KTaO3 (Pm-3m), cubic perovskite structure, in shear on (110) along [1-10], other stresses relaxed by r²SCAN (remark: past the first instability in r2SCAN) => distance between the Ta-O neighbours that the load stretches most (at 1.4% shear strain) 2.010 Å, distance between the Ta-O neighbours that the load stretches most (at 3.5% shear strain) 2.032 Å, distance between the Ta-O neighbours that the load stretches most (at 7% shear strain) 2.074 Å, distance between the Ta-O neighbours that the load stretches most (at 10.5% shear strain) 2.119 Å, distance between the Ta-O neighbours that the load stretches most (at 14% shear strain) 2.168 Å, distance between the Ta-O neighbours that the load stretches most (at 17.5% shear strain) 2.220 Å